NaSrN in #129 was studied in r2SCAN, of the electrons alone, at long wavelengths, where its refractive index equals 2.513 and its birefringence equals 0.085. KHgSnF₆ in #2 was studied in r2SCAN, of the electrons alone, at long wavelengths, where its refractive index equals 1.573 and its birefringence equals 0.191. CaBe₂N₂ in #140 was studied in r2SCAN, of the electrons alone, at long wavelengths, where its refractive index equals 2.185 and its birefringence equals 0.039. Within r2SCAN, of the electrons alone, at long wavelengths, Na2SnO3 in C2/m is found to have a refractive index of 1.792 and a birefringence of 0.139. BaTeO₃ in #160 was studied in r2SCAN, of the electrons alone, at long wavelengths, where its refractive index equals 2.180 and its birefringence equals 0.148. NaBiP₂Se₆ in #4 was studied in r2SCAN, of the electrons alone, at long wavelengths, where its refractive index equals 2.799 and its birefringence equals 0.260. Dy2Ti2O7 in Fd-3m was studied in r2SCAN, of the electrons alone, at long wavelengths, where its refractive index equals 2.329 and its birefringence equals 0.000. Experimentally, Cs2SiF6 (Fm-3m) has a refractive index of 1.391 (cubic, at 589 nm). Within r2SCAN, of the electrons alone, at long wavelengths, Cs₂SiF₆ in #225 is found to have a refractive index of 1.403 and a birefringence of 0.000. Within r2SCAN, of the electrons alone, at long wavelengths, NaTlCl₄ in #125 is found to have a refractive index of 1.710 and a birefringence of 0.026. As measured, H2O (ice, P63/mmc) has a size of the birefringence of 0.0014 (at 486 nm, 270 K). As measured, H2O (ice, hexagonal, P63/mmc) has a refractive index of 1.309 (at 589 nm). Within r2SCAN, of the electrons alone, at long wavelengths, ice XI (H₂O) is found to have a refractive index of 1.335 and a birefringence of 0.002. Within r2SCAN, of the electrons alone, at long wavelengths, NaLaTi2O6 in R32 is found to have a refractive index of 2.423 and a birefringence of 0.022. LiBaLuF₆ in #149 was studied in r2SCAN, of the electrons alone, at long wavelengths, where its refractive index equals 1.451 and its birefringence equals 0.005. GeC₄ in #88 was studied in r2SCAN, of the electrons alone, where its refractive index equals 2.697 and its birefringence equals 0.014. Ho2MgTiO6 in P21/c was studied in PBEsol, of the electrons alone, at long wavelengths, where its refractive index equals 2.273 and its birefringence equals 0.076. NaZn₄AsTe₃ in #186 was studied in r2SCAN, of the electrons alone, at long wavelengths, where its refractive index equals 2.904 and its birefringence equals 0.025. Experiment gives Zr0.5Ti0.5O2 (Pbcn) a refractive index of 2.2 (film, at 500 nm). ordered Zr₀.₅Ti₀.₅O₂ in #29 was studied in r2SCAN, of the electrons alone, at long wavelengths, where its refractive index equals 2.370 and its birefringence equals 0.173. Within r2SCAN, of the electrons alone, at long wavelengths, Cs₂PbO₃ in #63 is found to have a refractive index of 1.922 and a birefringence of 0.162. LiLaCdSb₂ in #156 was studied in r2SCAN, of the electrons alone, at long wavelengths, where its refractive index equals 3.718 and its birefringence equals 0.032. SrAcAlO₄ in #63 was studied in r2SCAN, of the electrons alone, at long wavelengths, where its refractive index equals 1.972 and its birefringence equals 0.009. Within PBEsol, of the electrons alone, Tl₂CdSiTe₄ in #121 is found to have a refractive index of 3.737 and a birefringence of 0.025. Within r2SCAN, of the electrons alone, at long wavelengths, BaW2TeO9 in P21 is found to have a refractive index of 2.041 and a birefringence of 0.115. AgBiS₂ in #166 was studied in r2SCAN, of the electrons alone, at long wavelengths, where its refractive index equals 3.828 and its birefringence equals 0.473. HfMo₂O₈ in #126 was studied in r2SCAN, of the electrons alone, at long wavelengths, where its refractive index equals 1.970 and its birefringence equals 0.014. When KH2PO4 (I-42d) is measured, the size of the birefringence is 0.0339 (at 1064 nm). When KH2PO4 (tetragonal, I-42d) is measured, the refractive index is 1.5095 (at 589 nm, single value). ferroelectric KH₂PO₄ was studied in r2SCAN, of the electrons alone, at long wavelengths, where its refractive index equals 1.497 and its birefringence equals 0.045. ordered Ta₀.₅Nb₁.₅O₅ in #1 was studied in r2SCAN, of the electrons alone, at long wavelengths, where its refractive index equals 2.350 and its birefringence equals 0.263. Within r2SCAN, of the electrons alone, at long wavelengths, K₂HgTiO₄ in #38 is found to have a refractive index of 2.053 and a birefringence of 0.365. double perovskite Sr₂ScSbO₆ in #14 was studied in r2SCAN, of the electrons alone, at long wavelengths, where its refractive index equals 1.975 and its birefringence equals 0.008. Within r2SCAN, of the electrons alone, at long wavelengths, ThSe₂ in #11 is found to have a refractive index of 3.168 and a birefringence of 0.024. K2ReH9 in P-62m was studied in r2SCAN, of the electrons alone, at long wavelengths, where its refractive index equals 1.640 and its birefringence equals 0.003. Rb₃TeO₃F₃ in #146 was studied in r2SCAN, of the electrons alone, at long wavelengths, where its refractive index equals 1.546 and its birefringence equals 0.013. Within r2SCAN, of the electrons alone, at long wavelengths, FrLaO2 in P63/mmc is found to have a refractive index of 2.011 and a birefringence of 0.076. Within r2SCAN, of the electrons alone, Li₂PbO₃ in #12 is found to have a refractive index of 2.065 and a birefringence of 0.200.